Calculated properties

Task: estimate the GW (G0W0@r²SCAN) result for Al4 S1 Se4 Te1 (Pmm2, #25).
Answer: theoretical band gap 3.8 eV

Task: estimate the HSE result for the (100) surface of FrAgS (Cmcm) (10.7 Å film).
Answer: theoretical band gap 2.6 eV

Q: What does r²SCAN give for a (1 1 0) slab of Ca1 Si1 Sr1 (F-43m, #216) (7.8 Å thick film)?
A: The theoretical band gap is 0.3 eV.

Task: estimate the HISS result for a (1 0 0) slab of As2 Au4 Ba1 (C2/m, #12) (8.0 Å thick film).
Answer: theoretical band gap 0.0 eV

Task: estimate the DD-r²SCANH result for AuN2Se (P-1).
Answer: theoretical band gap 2.2 eV

Q: What does HSE03 give for a (0 1 0) slab of Au3 In2 Sn1 (P2$_1$/m, #11) (3.8 Å thick film)?
A: The theoretical band gap is 0.0 eV.

Q: What does PBEsol+D3(BJ) give for an isolated sheet of S2 Se1 Sn2 Te1 (Pm, #6) (thickness 1 layer)?
A: The theoretical band gap is 0.0 eV.

Task: estimate the HSE result for Br5 Cs1 In1 Rb1 (Pmmm, #47).
Answer: theoretical band gap 3.0 eV